Computed values

| Compound | Symmetry | Case | Functional | Result |
|---|---|---|---|---|
| Bi2 I1 In1 Se4 | C2/m, No. 12 | neutral In-on-Bi antisite, periodic cell with 24 atoms | HSE06 | theoretical largest eigenvalue gap in the neighborhood of the Fermi level 1.516 eV; theoretical energy gap between occupied and unoccupied states 1.516 eV |
| Cl4 Na1 O1 Ta1 | C2/m, No. 12 | 2D slab, 1-layer slab | r2SCAN+rVV10 | ionization potential (IP) 8.23 eV |